Calculated properties

| formula | space group | system | theory | remark | ΔEf [eV atom⁻¹] |
|---|---|---|---|---|---|
| Sc3FeSn | No. 221 | - | RPA@r2SCAN | doubtful: it includes the strain energy of another functional's geometry | -0.06 |
| Al5P2Bi3 | No. 44 | - | SCAN | doubtful: it includes the strain energy of another functional's geometry | -0.19 |
| BaPb2Ag3O6 | No. 12 | - | r²SCAN | - | -0.96 |
| Cd3Mg2STe4 | No. 8 | - | PET-OMAD-S (machine-learned potential) | - | -0.61 |
| Ti3Si4 | No. 12 | - | GGA-PBEsol | - | -0.38 |
| Zn2NF | I41/amd | - | HSE | doubtful: it includes the strain energy of another functional's geometry | -0.85 |
| ZnCu2In2S5 | No. 1 | - | PET-OMAD-S (machine-learned potential) | - | -0.55 |
| HfWMn4 | No. 216 | - | MS2 | - | -0.02 |
| CoPt7 | No. 225 | - | GGA-PBEsol | - | -0.03 |
| Fe2MnB2 | No. 127 | - | GGA-PBEsol | - | -0.34 |
| Ti3Au2In | No. 123 | - | PET-OMat-S (machine-learned potential) | - | -0.31 |
| Ti6Fe7 | No. 166 | - | MACE-MPA-0 (machine-learned potential) | - | -0.23 |
| C6H12Bi2O8 | No. 2 | - | MACE-MPA-0+D3(BJ) (machine-learned potential) | doubtful: it relaxed to a cell whose proportions differ from the given one's by over 8% | -0.66 |
| Zr3S2Se2Te2 | No. 156 | ordered P3m1 structure with 17% unlike-atom pairs | TM | doubtful: it includes the strain energy of another functional's geometry | -1.32 |
| CoRh3Bi4S4 | No. 146 | - | HSE | - | -0.48 |
| Mg3Cu4Al | I4/mmm | - | BLYP | doubtful: it includes the strain energy of another functional's geometry | -0.20 |